DFT results

reaction Mo((CH3)3CN)2* + O* → Mo(CH3C(CH2)(CH3)N)((CH3)3CN)* + OH* on Mo(110)
functional: RPBE//rev-vdW-DF2
remark: this method puts whole depositions too far uphill; a ligand is bound by another atom than usual
reaction energy with each species adsorbed separately: 0.58 eV